Task: estimate the transition-state theory on HSE06-D3(BJ)//r2SCAN+rVV10 (no better than guessing on published processes) result for the initial uptake of HfCl4 with no inhibitor on Ge(100)-(2×1), with one H on each dimer atom versus amorphous SiO2 with 4.1 OH per nm² (precursor at 10 Pa) (remark: r2SCAN+rVV10 missed its lab check on sticking probabilities; first steps on ideal surfaces, not a film's selectivity; one patch of a glass that a learned potential made; the limits are for a further step that takes 1 s or no time; the slab has a lower form; this approach missed its lab check on selectivity).
Answer: lower bound on log10 of the uptake rate on hydrogen-terminated germanium relative to SiO2 at 150 °C -12.2, lower bound on log10 of the uptake rate on hydrogen-terminated germanium relative to SiO2 at 250 °C -10.5, upper bound on log₁₀[r_uptake(H-terminated Ge)/r_uptake(SiO2)] at T = 150 °C -10.5 and upper bound on log₁₀[r_uptake(H-terminated Ge)/r_uptake(SiO2)] at T = 250 °C -9.3

Q: What does ωB97M-V//r2SCAN+rVV10 give for the reaction [C2H2N3]* + HfCl4 → Cl* + [C2H2N3]HfCl3* at a full inhibitor layer of 1,2,4-triazole (bound by triazole + OH* → C2H2N3* + H2O; 4.2 per nm²) on amorphous HfO2 with 6.7×10¹⁴ OH/cm² (1.19 nm² surface unit cell) (remark: not checked against measurements; from a constrained structure, not a true saddle; one patch of a glass that a learned potential made)?
A: The ETS relative to the separated reactants is -1.09 eV and the activation barrier from the adsorbed state is 0.43 eV.

Q: What does optB88-vdW//r2SCAN+rVV10 give for (cyclopentadienyl)tris(dimethylamido)hafnium adsorbed on a full inhibitor layer of butyl(dimethylamino)dimethylsilane (bound by SiMe2(nBu)(NMe2) → SiC8H20N* + ½ H2; 1.9 per nm²), less one molecule per cell, on bare Ru(0001) slab (1.57 nm² surface unit cell) (remark: not checked against measurements)?
A: The molecular ΔE_ads (negative for binding) is -1.74 eV.

Task: estimate the ωB97M-V//r2SCAN+rVV10 result for the reaction CoCp(CO)2 → Co(C5H5)(CO)* + CO (CoCp(CO)2 = dicarbonyl(cyclopentadienyl)cobalt) at a full inhibitor layer of bis(dimethylamino)dimethylsilane (bound by SiMe2(NMe2)2 + H* → SiC4H12N* + C2H7N; 2.1 per nm²), less one molecule per cell, on amorphous SiO2 with 4.1×10¹⁴ OH/cm² (1.45 nm² surface unit cell) (remark: not checked against measurements; one patch of a glass that a learned potential made; the reference layer relaxed to a lower form; the slab has a lower form).
Answer: ETS relative to the separated reactants 1.00 eV, activation barrier from the adsorbed state 1.72 eV, change in transition-state energy due to the inhibitor (inhibited − uninhibited, most favorable site on each) 0.07 eV, ΔEr for forming the adsorbed products from the non-interacting reactants 0.82 eV and ΔE, separated reactants → separated products 1.03 eV

Q: What does transition-state theory on optB88-vdW//r2SCAN+rVV10 give for the reaction Ge-H* + Ru(tmm)(CO)3 → Ge-Ru(CO)3(tmm·H)* (Ru(tmm)(CO)3 = tricarbonyl(trimethylenemethane)ruthenium) on Ge(100)-(2×1), with one H on each dimer atom (1.28 nm² cell, gas at 10 Pa) (remark: r2SCAN+rVV10 missed its lab check on sticking probabilities)?
A: The Arrhenius parameter Ea for the rate constant from the adsorbed state at 250 °C is 1.26 eV, the log10 k_fwd (k_fwd in s⁻¹, adsorbed reactant) at 250 °C is 1.7, the log10 of the back-reaction rate constant in s⁻¹ at 250 °C is -3.7 and the log10 of the reaction probability at 250 °C is -11.2.

Q: What does r2SCAN+rVV10 give for tetrakis(dimethylamido)hafnium adsorbed on a full inhibitor layer of (dimethylamino)dimethyl(octyl)silane (bound by SiMe2(nOct)(NMe2) → SiC11H26N* + CH3*; 1.3 per nm²), less one molecule per cell, on bare W(110) slab (1.48 nm² surface unit cell) (remark: not checked against measurements)?
A: The molecular ΔE_ads (negative for binding) is -1.14 eV.

Q: What does transition-state theory on optB88-vdW//r2SCAN+rVV10 give for Mo(CO)6 adsorbed on a full inhibitor layer of benzotriazole (bound by benzotriazole → C6H4N3* + ½ H2; 5.0 per nm²) on bare TiN(100) (1.78 nm² cell, gas at 10 Pa) (remark: not checked against measurements; with estimated vibrations)?
A: The base-10 logarithm of the equilibrium fractional coverage of the intact adsorbate at 250 °C, without reactions is -8.5.

Task: estimate the transition-state theory on optB88-vdW//r2SCAN+rVV10 result for the reaction Ru(EtCp)2 → Ru(EtCp)* + EtCp* (Ru(EtCp)2 = bis(ethylcyclopentadienyl)ruthenium) at a full inhibitor layer of 1,2,4-triazole (bound by triazole → C2H2N3* + ½ H2; 5.4 per nm²), less one molecule per cell, on bare Cu(111) slab (1.48 nm² supercell, gas pressure 10 Pa) (remark: not checked against measurements; a lower path may exist; from a constrained structure, not a true saddle; the inhibitors move aside, over an unknown barrier; with estimated vibrations).
Answer: log10 k_fwd (k_fwd in s⁻¹, adsorbed reactant) at 250 °C -8.2

Task: estimate the optB88-vdW//r2SCAN+rVV10 result for the reaction O-H* + Ru(EtCp)2 → O-Ru(EtCp)* + EtCpH (Ru(EtCp)2 = bis(ethylcyclopentadienyl)ruthenium) at a full inhibitor layer of aniline (bound by aniline + OH* → C6H6N* + H2O; 4.3 per nm²) on amorphous InGaZnO4 with 6.9×10¹⁴ OH/cm² (1.16 nm² surface unit cell) (remark: not checked against measurements; one patch of a glass that a learned potential made; the slab has a lower form).
Answer: ΔEr for forming the adsorbed products from the non-interacting reactants 2.72 eV and ΔE, separated reactants → separated products 2.43 eV

Q: What does transition-state theory on optB88-vdW//r2SCAN+rVV10 give for (1,3-cyclohexadiene)(p-cymene)ruthenium adsorbed on amorphous Ta2O5 with 4.7×10¹⁴ OH/cm² (1.27 nm² surface unit cell) (remark: not checked against measurements; one patch of a glass that a learned potential made; the slab has a lower form)?
A: The Arrhenius activation energy of molecular desorption at 250 °C is 1.51 eV, the lg(k_des/s⁻¹), molecular desorption, T = 150 °C is 1.1, the lg(k_des/s⁻¹), molecular desorption, T = 250 °C is 4.6, the lg(k_des/s⁻¹), molecular desorption, T = 350 °C is 6.9 and the lg(k_des/s⁻¹), molecular desorption, T = 450 °C is 8.5.

Task: estimate the rev-vdW-DF2//r2SCAN+rVV10 result for MoO2Cl2 adsorbed on a full inhibitor layer of benzenethiol (bound by PhSH → C6H5S* + ½ H2; 2.0 per nm²) on bare Mo(110) slab (1.54 nm² surface unit cell) (remark: not checked against measurements; the inhibitors move aside, over an unknown barrier).
Answer: molecular ΔE_ads (negative for binding) -1.97 eV

Task: estimate the rev-vdW-DF2//r2SCAN+rVV10 result for the reaction Mo(PhEt)2 → Mo(PhEt)* + PhEt (Mo(PhEt)2 = bis(ethylbenzene)molybdenum) on amorphous Si3N4 with 4.3 × 10¹⁴ F/cm² and 4.3 × 10¹⁴ NH/cm² (1.16 nm² surface unit cell) (remark: r2SCAN+rVV10 missed its lab check on barriers; a lower path may exist; crowded by its periodic images; from a constrained structure, not a true saddle; its edge-sharing tetrahedra may be unusually reactive; one patch of a glass that a learned potential made; the slab has a lower form).
Answer: activation barrier from the adsorbed state 1.94 eV

Q: What does transition-state theory on rev-vdW-DF2//r2SCAN+rVV10 give for tetrakis(dimethylamido)hafnium adsorbed on a full inhibitor layer of (dimethylamino)trimethylsilane (bound by SiMe3(NMe2) → SiC4H12N* + CH3*; 1.1 per nm²) on bare W-terminated (0001) surface of WC (0.88 nm² surface unit cell) (remark: not checked against measurements; with estimated vibrations)?
A: The Arrhenius activation energy of molecular desorption at 250 °C is 0.77 eV, the lg(k_des/s⁻¹), molecular desorption, T = 150 °C is 9.9, the lg(k_des/s⁻¹), molecular desorption, T = 250 °C is 11.7 and the lg(k_des/s⁻¹), molecular desorption, T = 350 °C is 12.8.

Task: estimate the transition-state theory on optB88-vdW//r2SCAN+rVV10 result for the reaction MoOCl3* + H2 → MoHOCl2* + HCl on amorphous WO3 with 4.1 OH/nm² (native-oxide model for W) after O-H* + MoOCl4 → O-MoOCl3* + HCl (1.46 nm² supercell, gas pressure 10 Pa) (remark: not checked against measurements; one patch of a glass that a learned potential made; the precursor's own reaction is doubtful; the reference surface relaxed to a lower form).
Answer: Arrhenius parameter Ea for the rate constant from the adsorbed state at 250 °C 1.42 eV, log10 k_fwd (k_fwd in s⁻¹, adsorbed reactant) at 250 °C -3.4, log10 of the back-reaction rate constant in s⁻¹ at 250 °C 7.2, −kB d ln k_des/d(1/T) of the gaseous product at 250 °C 0.30 eV, base-10 logarithm of the product desorption rate constant in s⁻¹ at 250 °C 11.6 and log10 of the reaction probability at 250 °C -15.9

Q: What does transition-state theory on rev-vdW-DF2//r2SCAN+rVV10 give for tricarbonyl(trimethylenemethane)ruthenium adsorbed on a full inhibitor layer of aniline (bound by aniline + OH* → C6H6N* + H2O; 3.6 per nm²), less one molecule per cell, on model of the native oxide film on cobalt, wurtzite CoO(0001) with bridging OH at a surface density of 5.7 nm⁻² (1.40 nm² supercell, gas pressure 10 Pa) (remark: not checked against measurements; this method nearly closes the oxide's gap; with estimated vibrations)?
A: The base-10 logarithm of the equilibrium fractional coverage of the intact adsorbate at 250 °C, without reactions is -9.0.

Task: estimate the transition-state theory on r2SCAN+rVV10 result for the reaction Hf(NMe2)4 → C8H23HfN4* + H* (by C-H scission; Hf(NMe2)4 = tetrakis(dimethylamido)hafnium) at a full inhibitor layer of butanethiol (bound by BuSH → C4H9S* + H*; 2.5 per nm²) on clean (100) surface of TiC (1.21 nm² supercell, gas pressure 10 Pa) (remark: not checked against measurements; an unconfirmed saddle; with estimated vibrations).
Answer: log10 of the frequency factor for reaction of the adsorbed molecule in s⁻¹ at 250 °C 9.7 and log10 k_fwd (k_fwd in s⁻¹, adsorbed reactant) at 250 °C 0.7

Task: estimate the ωB97M-V//r2SCAN+rVV10 result for the reaction O-H* + Mo(PhEt)2 → O-Mo(PhEt)(PhEt·H)* (Mo(PhEt)2 = bis(ethylbenzene)molybdenum) on amorphous Si2N2O functionalized with NH2 at 1.7/nm², OH at 3.4/nm² and NH at 3.4/nm² (1.18 nm² surface unit cell) (remark: not checked against measurements; its edge-sharing tetrahedra may be unusually reactive; one patch of a glass that a learned potential made; the slab has a lower form).
Answer: ΔEr for forming the adsorbed products from the non-interacting reactants -0.19 eV

Task: estimate the HSE06-D3(BJ)//r2SCAN+rVV10 result for the reaction O-H* + MoO2(acac)2 → O-MoO2(acac)* + Hacac (MoO2(acac)2 = bis(acetylacetonato)dioxomolybdenum) on hydroxylated m-ZrO2(-111) surface (4.5 bridging OH/nm²) (1.33 nm² surface unit cell) (remark: r2SCAN+rVV10 missed its lab check on barriers; includes a rearrangement of the surface).
Answer: activation barrier from the adsorbed state 0.84 eV

Q: What does optB88-vdW//r2SCAN+rVV10 give for the reaction MoCl5 → MoCl4* + Cl* at a full inhibitor layer of FC6H4NH2 (bound by FC6H4NH2 + OH* → C6H5NF* + H2O; 3.6 per nm²) on amorphous Al2O3 with 7.2×10¹⁴ OH/cm² (1.11 nm² surface unit cell) (remark: not checked against measurements; one patch of a glass that a learned potential made; the slab has a lower form)?
A: The ΔEr for forming the adsorbed products from the non-interacting reactants is 0.03 eV.

Task: estimate the transition-state theory on r2SCAN+rVV10 (no better than guessing on published processes) result for the initial uptake of tricarbonyl(1,3-cyclohexadiene)ruthenium with no inhibitor on bare cubic TaN(100), distorted versus amorphous SiO2 with 4.1 OH per nm² (precursor at 10 Pa) (remark: this method missed its lab check on sticking probabilities; first steps on ideal surfaces, not a film's selectivity; one patch of a glass that a learned potential made; the limits are for a further step that takes 1 s or no time; the slab has a lower form; this approach missed its lab check on selectivity; uptake on SiO2 may be too low; uptake on TaN(100) may be too high).
Answer: lower limit of log10(uptake rate on TaN(100) / uptake rate on SiO2) at 150 °C 4.6, lower limit of log10(uptake rate on TaN(100) / uptake rate on SiO2) at 250 °C 4.8, lower limit of log10(uptake rate on TaN(100) / uptake rate on SiO2) at 350 °C 4.9, upper bound of the log10 uptake-rate ratio of TaN(100) to SiO2 at 150 °C 12.4, upper bound of the log10 uptake-rate ratio of TaN(100) to SiO2 at 250 °C 13.5 and upper bound of the log10 uptake-rate ratio of TaN(100) to SiO2 at 350 °C 12.0

Task: estimate the transition-state theory on optB88-vdW//r2SCAN+rVV10 result for the reaction Hf(NMe2)4 → C8H23HfN4* + H* (by C-H scission, on the surface's metal atoms; Hf(NMe2)4 = tetrakis(dimethylamido)hafnium) at a full inhibitor layer of bis(dimethylamino)dimethylsilane (bound by SiMe2(NMe2)2 → SiC4H12N* + C2H6N*; 1.3 per nm²), less one molecule per cell, on pristine cubic TaN(100), distorted (1.54 nm² supercell, gas pressure 10 Pa) (remark: not checked against measurements; its electronic state is in doubt; the ideal slab's distortion is peculiar to this cell; with estimated vibrations).
Answer: log₁₀ of the net reaction rate per surface site (s⁻¹) at 150 °C, side reactions ignored 4.1, log₁₀ of the net reaction rate per surface site (s⁻¹) at 250 °C, side reactions ignored 4.1 and log₁₀ of the net reaction rate per surface site (s⁻¹) at 350 °C, side reactions ignored 4.0

Task: estimate the rev-vdW-DF2//r2SCAN+rVV10 result for the reaction HfCp(NMe2)3 → Hf(C5H5)(NMe2)2* + NMe2* (HfCp(NMe2)3 = (cyclopentadienyl)tris(dimethylamido)hafnium) on ZnO(0001) (wurtzite, hydroxylated, bridging OH 5.6/nm²) (1.08 nm² surface unit cell) (remark: not checked against measurements; the polar slab has an unscreened field).
Answer: reaction energy with the products still adsorbed and the surface annealed, referenced to the separated reactants -1.97 eV